Crystal  System  Method  Remark  Result
amorphous HfO2 with 6.7 F per nm²  reaction [C4H9S]* + Ru(tmm)(CO)3 → [C4H9S]Ru(tmm)(CO)2* + CO (Ru(tmm)(CO)3 = tricarbonyl(trimethylenemethane)ruthenium) at a full inhibitor layer of butanethiol (bound by BuSH + F* → C4H9S* + HF; 4.2 per nm²), less one molecule per cell,, 1.19 nm² cell  ωB97M-V//r2SCAN+rVV10  not checked against measurements; one patch of a glass that a learned potential made; the slab has a lower form  reaction energy from the separated reactants to the adsorbed products 0.45 eV
bare TiN(100)  reaction [C3H4F3S]* + MoCl5 → Cl* + [C3H4F3S]MoCl4 at a full inhibitor layer of CF3C2H4SH (bound by CF3C2H4SH → C3H4SF3* + ½ H2; 5.6 per nm²), 1.78 nm² cell  rev-vdW-DF2//r2SCAN+rVV10  not checked against measurements; the top may be a constrained point on the way into the layer  transition-state energy relative to the separated reactants 3.89 eV